DFT results

Li$_{4}$CdN$_{2}$ in C2/m, +2.4% biaxial strain in the (0001) plane by PBEsol => hole mass (harmonic mean over directions) 1.162 m_e, median energy of the optical transitions 3.683 eV, energy relative to the unstrained cell 4.422 meV/atom, mean in-plane stress, positive in tension 2.981 GPa